First-principles data

| formula | space group | functional | remark | formation energy [eV/atom] |
|---|---|---|---|---|
| ZnHg₂SSe₂ | No. 156 | r2SCAN+SOC | - | -0.44 |
| SnCSi | No. 156 | MS2 | doubtful: it includes the strain energy of another functional's geometry | 0.71 |
| Ag₄SrSb₂ | No. 166 | DFT (r2SCAN) | - | -0.36 |
| Pd5AuIn2 | I4/mmm | OFR2 | doubtful: it includes the strain energy of another functional's geometry | -0.45 |
| ordered BeSe₀.₄Te₀.₆ | No. 119 | hybrid DFT (HSE06) | - | -0.64 |
| GaIn₃N₃Sb | No. 25 | DFT-LDA | - | -0.07 |
| ZnBaOTe | No. 186 | MS0 | - | -1.76 |
| Ga₂Lu₂La | No. 139 | DFT (r2SCAN) | - | -0.54 |
| AuS₂Cl | No. 20 | PET-OMat-S+D3(BJ) (machine-learned potential) | - | -0.26 |
| In4AuSb2As3 | Imm2 | r2SCAN+D3(BJ) | doubtful: it includes the strain energy of another functional's geometry | -0.14 |
| CsK2I3 | P-3m1 | DFT (r2SCAN) | - | -1.84 |
| SnSi₇C₂Ge₆ | No. 44 | DFT (PBEsol) | - | 0.33 |